DFT results

According to r2SCAN, Mg2Cu3Si (magnesium copper silicide) in P63/mmc, #194 has an E_f of -0.25 eV per atom. At the r²SCAN+SOC level, IrPd2Sn4 intermetallic in R-3m, #166 (remark: doubtful: it includes the strain energy of another functional's geometry) shows an E_f of -0.34 eV per atom. At the PET-OMAD-S (machine-learned potential) level, AuAg8 in I4/mmm shows an E_f of -0.02 eV per atom. According to LAK, magnesium orthovanadate in Cmce, #64 (remark: doubtful: it includes the strain energy of another functional's geometry) has an E_f of -2.93 eV per atom. According to HSE06, NiSn2 in Pnma (remark: doubtful: it includes the strain energy of another functional's geometry) has an E_f of -0.12 eV per atom. At the PBEsol level, Rh5CoAl4 intermetallic in P4/mmm, #123 shows an E_f of -0.83 eV per atom. At the r2SCAN level, scheelite-type LuVO4 in I41/a (remark: doubtful: it includes the strain energy of another functional's geometry) shows an E_f of -3.26 eV per atom. According to PBEsol, Ti4Mn4VFe3Al4 in P-43m, #215 (remark: doubtful) has an E_f of -0.32 eV per atom. At the MS-PBEl level, TaNbC (tantalum niobium carbide) in P3m1, #156 (remark: doubtful: it includes the strain energy of another functional's geometry) shows an E_f of -0.57 eV per atom. At the PBEsol level, Ag4Co3IrTe8 (silver cobalt iridium telluride) in R-3m, #166 shows an E_f of -0.02 eV per atom. According to rVV10, a sheet of TiP2S6 in R3, #146 (layer number N = 1) has an E_f of -0.61 eV per atom. At the PBEsol+D3(BJ) level, Ga2TeS in C2/m, #12 (remark: doubtful: it includes the strain energy of another functional's geometry) shows an E_f of -0.44 eV per atom.